Calculated properties

an adlayer of CHC on Ru(10-11), 0.93 nm² cell by RPBE//rev-vdW-DF2 → ΔE_f per adsorbate at 1.1 nm^-2 vs. CH4(g) and H2(g), mean 2.25 eV, ΔE_f per adsorbate at 2.2 nm^-2 vs. CH4(g) and H2(g), mean 2.25 eV, ΔE_f per adsorbate at 3.2 nm^-2 vs. CH4(g) and H2(g), mean 2.26 eV, ΔE_f per adsorbate at 4.3 nm^-2 vs. CH4(g) and H2(g), mean 2.40 eV, ΔE_f per adsorbate at 5.4 nm^-2 vs. CH4(g) and H2(g), mean 2.52 eV, ΔE_f per adsorbate at 6.5 nm^-2 vs. CH4(g) and H2(g), mean 2.67 eV